Simulation summary

We ran r2SCAN on melilite-type Ba2ZnGe2O7 and found that its calculated widest gap near the Fermi level is 3.723 eV and its calculated gap between filled and empty levels is 3.723 eV.
We ran PBEsol on the Sb_Mg defect in orthorhombic MgZnSiO4 in Imma, No. 74 (substituted fraction x = 1/4) and found that its net spin moment of the cell is 0.999 μB and its largest spin moment on one atom is 0.254 μB.
When orthorhombic TiPdSi2(100) surface in Pmn21, No. 31 (3.9 Å thick layer) is calculated with r2SCAN+rVV10, the density of states within about 0.2 eV of the Fermi level is 0.626 states/eV per atom.
We ran PBEsol on the Sb_Si defect in hexagonal LaRu3Si2 in P6/mmm, No. 191 (16.7% Sb substitution) and found that its density of states within about 0.4 eV of the Fermi level is 0.736 states/eV per atom.
When a neutral Ta vacancy (next to 5 C and 1 Si) in Ta3NbC3Si in Immm (32-atom cell, from the pure elements) is calculated with MACE-MPA-0 (machine-learned potential), the formation energy is 2.01 eV.
We ran PBE on orthorhombic HfVO4(010) surface in Cmmm, No. 65 (6.7 Å thick layer) and found that its surface energy is 0.44 J/m2.
When an isolated sheet of orthorhombic CoCrS2Br2 in Pmm2, No. 25 (1 ML) is calculated with rev-vdW-DF2, the mean distance to the nearest neighbour is 2.346 Å, the height between the outermost atoms is 5.543 Å, the lattice constant a is 3.438 Å and the lattice constant b is 4.557 Å.
Measurements on Fe0.5Ni0.5 (alloy, Fm-3m) find a saturation moment per atom of 1.56 μB (single crystal, 300 K, disordered, volume magnetization). When NiFe in Pmma is calculated with PBEsol, the net magnetic moment is 1.57 μB/atom.